Calculated properties

1. SrZnSi (space group I41md): r2SCAN formation energy per atom -0.44 eV atom⁻¹
2. ordered CdS0.25Se0.25Te0.5 (space group Amm2): mBEEF formation energy per atom -0.61 eV atom⁻¹
3. Al3Ge (space group Pm-3m): vdW-DF2 formation energy per atom 0.17 eV atom⁻¹
4. CsKHgSe2 (space group I-4m2): r2SCAN formation energy per atom -0.85 eV atom⁻¹
5. Cu2ZnSnSe3S (space group Cm): HSE06 formation energy per atom -0.54 eV atom⁻¹
6. Mg3SnSe4 (space group P4/mmm): PBEsol formation energy per atom -1.00 eV atom⁻¹
7. ordered Cd0.25Zn0.75Se0.75Te0.25 (space group Cm): r2SCAN+SOC (remark: doubtful: it includes the strain energy of another functional's geometry) formation energy per atom -0.70 eV atom⁻¹
8. CdZnAl3InO8 (space group Cm): r2SCAN+rVV10 formation energy per atom -2.43 eV atom⁻¹
9. TaTi3Ge2 (space group I4mm): LDA formation energy per atom -0.60 eV atom⁻¹
10. BaLaAgS3 (space group Cmcm): PBEsol+D3(BJ) formation energy per atom -1.83 eV atom⁻¹
11. Co3AsTe4 (space group I-42m): r2SCAN (remark: doubtful: the run may have ended in a false, metastable or unconverged electronic or spin state) formation energy per atom 0.14 eV atom⁻¹
12. Ga2SSe2 (space group I41md): r2SCAN+D4 (remark: doubtful: it includes the strain energy of another functional's geometry) formation energy per atom -0.71 eV atom⁻¹
13. Y2PdAg (space group P4/mmm): PBEsol formation energy per atom -0.60 eV atom⁻¹
14. CdHgZnS3 (space group Pmm2): PET-OMat-S (machine-learned potential) formation energy per atom -0.52 eV atom⁻¹
15. ordered In0.25Al0.5Ga0.25Sb (space group I-4): rSCAN (remark: doubtful: it includes the strain energy of another functional's geometry) formation energy per atom -0.27 eV atom⁻¹
16. BeZn4Se5 (space group I-4m2): SOGGA formation energy per atom -0.63 eV atom⁻¹
17. Na3AuO (space group Pm-3m): BEEF-vdW formation energy per atom -0.95 eV atom⁻¹
18. SrPbS2O8 (space group P-3m1): r2SCAN+rVV10 formation energy per atom -1.99 eV atom⁻¹
19. WNb2S2Se4 (space group P3m1): LDA formation energy per atom -0.80 eV atom⁻¹
20. Ca4SnN4 (space group P-1): PBEsol formation energy per atom -0.83 eV atom⁻¹
21. Pb5Ge4Si3 (space group P3m1): r2SCAN formation energy per atom 0.31 eV atom⁻¹
22. NiNb2O6 (space group C2/m): vdW-DF (remark: doubtful: it includes the strain energy of another functional's geometry) formation energy per atom -2.36 eV atom⁻¹
23. Na3HgF6 (space group R3): HSE06 formation energy per atom -2.08 eV atom⁻¹
24. MgPb2S2Se (space group Immm): HSE06 formation energy per atom -0.82 eV atom⁻¹